First-principles data

Within r²SCAN, Ti$_{3}$RhC (space group Cmcm) is found to have a bulk modulus B$_{0}$ of 186 GPa.